Measurements on Se (trigonal, P3121) at ambient pressure find a highest zone-centre phonon of 237 cm⁻¹ (A1 mode, Raman scattering). Calculations on Se (elemental selenium) [C2/m] (2 GPa) with rVV10 (remark: without LO-TO splitting) yield a top optical phonon of 340 cm⁻¹.